Relaxed structures from a DFT study of the aqueous cleavage of the Si-O bond of Si(OH)2F-OSiH3 (a cluster model of SiO2) by OH⁻; 6 further explicit waters

They can include metastable forms and fragments. Learned potentials proposed many of the starting structures.

The reactants' complex (1 F, 18 H, 10 O and 2 Si atoms, charge -1, singlet), relaxed in B3LYP-D4 in a continuum of water:
31
pbc="F F F"
O -0.779 0.958 0.351
Si -0.335 0.401 1.764
O 1.161 -0.268 1.815
F -0.334 1.597 2.87
O -1.338 -0.725 2.388
Si -2.725 -1.573 2.132
O 1.005 2.37 -0.997
O 1.165 -2.431 -0.094
O 3.13 -1.02 -1.553
O 3.017 0.998 0.355
O -0.725 -0.94 -1.524
O 1.211 0.423 -2.999
O -3.363 1.519 -0.091
H -0.815 -0.219 -0.834
H 1.886 0.218 1.325
H -2.657 -2.811 2.942
H -3.896 -0.769 2.557
H -2.863 -1.922 0.698
H 0.275 1.911 -0.481
H 1.207 -1.824 0.673
H 0.44 -2.054 -0.641
H 2.523 -1.617 -1.06
H 2.525 -0.53 -2.159
H 3.179 0.289 -0.314
H 0.766 3.307 -1.039
H -1.627 -1.225 -1.731
H 2.429 1.631 -0.118
H -3.713 1.862 0.744
H 1.189 1.22 -2.423
H -2.402 1.335 0.095
H 0.465 -0.113 -2.651

The products' complex (1 F, 18 H, 10 O and 2 Si atoms, charge -1, singlet), relaxed in B3LYP-D4 in a continuum of water:
31
pbc="F F F"
O 1.076 -0.327 -3.115
Si -0.061 -1.016 -2.181
O 0.549 -1.582 -0.798
F -0.563 -2.262 -3.081
O -0.687 -1.523 1.384
Si -0.973 -2.832 2.291
O -1.247 2.455 1.079
O -1.323 -0.013 -1.973
O 2.225 1.744 -1.785
O 2.523 0.107 0.333
O -2.536 0.065 0.343
O -0.404 2.681 -1.575
O 0.555 0.649 2.206
H 1.557 0.452 -2.734
H 0.009 -1.589 0.101
H -0.27 -2.769 3.608
H -2.427 -3.002 2.593
H -0.523 -4.089 1.622
H -0.565 1.907 1.53
H -1.839 -0.015 -1.101
H -0.804 1.825 -1.833
H 3.043 2.176 -2.074
H -0.89 2.604 0.172
H 1.983 -0.594 -0.091
H 1.944 0.399 1.075
H -2.23 0.953 0.641
H -1.917 -0.566 0.813
H 0.56 2.508 -1.637
H 2.445 1.243 -0.952
H 0.072 -0.206 1.979
H 0.718 0.621 3.16

An intermediate (1 F, 18 H, 10 O and 2 Si atoms, charge -1, singlet), relaxed in B3LYP-D4 in a continuum of water:
31
pbc="F F F"
O 0.364 -3.344 -0.772
Si 0.632 -1.711 -0.474
O 1.758 -1.19 0.679
F 1.913 -1.701 -1.63
O -0.651 -1.739 0.753
Si -1.847 -2.822 1.032
O -2.242 1.049 -0.463
O -0.149 -0.547 -1.4
O -0.562 3.225 -1.023
O 0.676 2.668 1.414
O -1.076 0.59 2.062
O 1.269 1.536 -2.309
O 2.743 1.347 0.08
H 0.936 -3.708 -1.463
H 1.373 -1.117 1.564
H -2.772 -2.209 2.021
H -2.628 -3.135 -0.193
H -1.345 -4.095 1.611
H -2.046 0.966 0.493
H -0.952 -0.128 -1.014
H 0.766 0.707 -2.08
H -0.14 3.136 -0.134
H -1.746 1.859 -0.728
H 1.455 2.221 1.005
H 0.095 1.93 1.707
H -0.871 -0.299 1.671
H -1.435 0.42 2.945
H 1.564 1.432 -3.225
H 0.065 2.754 -1.614
H 2.376 1.478 -0.821
H 2.479 0.425 0.306

An intermediate (1 F, 18 H, 10 O and 2 Si atoms, charge -1, singlet), relaxed in B3LYP-D4 in a continuum of water:
31
pbc="F F F"
O -0.888 0.27 0.256
Si 0.014 -0.119 1.527
O 0.691 1.043 2.525
F -1.267 -0.423 2.64
O 0.576 -1.688 1.624
Si -0.054 -3.084 2.211
O 2.005 2.79 -0.233
O -3.483 0.658 0.497
O 1.628 -1.115 -1.853
O 1.724 0.184 0.497
O -1.071 -1.642 -1.546
O 1.216 1.154 -3.397
O -0.34 2.149 -1.4
H -1.05 -0.935 -0.829
H 0.14 1.229 3.299
H -0.152 -3.067 3.692
H -1.399 -3.358 1.642
H 0.861 -4.182 1.812
H 1.113 2.759 -0.663
H -2.491 0.49 0.459
H -3.75 0.346 1.373
H 0.702 -1.453 -1.797
H 1.556 -0.353 -2.475
H 1.724 -0.309 -0.373
H 1.903 3.38 0.528
H -1.341 -2.456 -1.095
H 1.881 1.138 0.27
H -0.58 1.404 -0.736
H 0.688 0.951 -4.183
H -1.135 2.688 -1.52
H 0.579 1.55 -2.751

An intermediate (1 F, 18 H, 10 O and 2 Si atoms, charge -1, singlet), relaxed in B3LYP-D4 in a continuum of water:
31
pbc="F F F"
O -1.231 0.13 0.024
Si -0.442 -0.114 1.446
O 0.163 -1.635 1.822
F -1.899 -0.454 2.288
O -0.104 1.203 2.397
Si -0.898 2.017 3.584
O 1.53 2.558 -0.392
O 0.413 -3.438 -0.347
O 2.043 -1.383 -1.295
O 1.268 0.18 0.673
O -1.509 -1.995 -1.769
O 0.344 -0.48 -3.236
O -0.299 1.587 -1.878
H -1.533 -1.298 -1.074
H -0.453 -2.148 2.367
H -0.056 3.181 3.951
H -2.218 2.509 3.118
H -1.092 1.169 4.786
H 0.77 2.293 -1.035
H 0.369 -2.901 0.473
H -0.319 -3.063 -0.893
H 1.598 -2.222 -1.034
H 1.519 -1.068 -2.074
H 1.559 -0.429 -0.08
H 1.169 3.261 0.169
H -0.928 -1.59 -2.451
H 1.422 1.125 0.349
H -0.831 0.717 -0.721
H 0.567 -0.274 -4.155
H -0.996 2.157 -2.232
H 0.075 0.404 -2.784
